MACE-MPA-0 (machine-learned potential) gives the (101) surface of PdSe (P42/mmc) (12.7 Å film) a surface energy γ of 0.58 J/m².
r2SCAN predicts that the (11-20) surface of PdNi5 (P-3m1) (7.6 Å film) has a surface energy γ of 2.08 J/m².
SevenNet-l3i5 (machine-learned potential) predicts that Zn₂OSe(110) (I-42d) (3.6 Å thick layer) has a surface energy γ of 0.26 J/m².
MACE-MPA-0 (machine-learned potential) gives intermetallic CoAg₂Cu₂(101) (I4/mmm) (8.1 Å thick layer) a surface energy γ of 1.16 J/m².
PBEsol predicts that intermetallic Pd₅AuAl₆(001) (P2/m) (6.5 Å thick layer) has a surface energy γ of 1.39 J/m².
PBEsol predicts that ordered Hf₀.₇₅Ti₀.₂₅As(11-20) (P3m1) (7.4 Å thick layer) has a surface energy γ of 1.61 J/m².
PET-OMat-S (machine-learned potential) gives the (11-20) surface of molybdenum manganese gallium carbide Mo₃MnGa₂C₂ (P3m1) (7.5 Å thick layer) a surface energy γ of 2.12 J/m².
PBEsol predicts that ordered Hf₀.₅Zr₀.₅WC₂(010) (C2/m) (4.7 Å thick layer) has a surface energy γ of 3.26 J/m².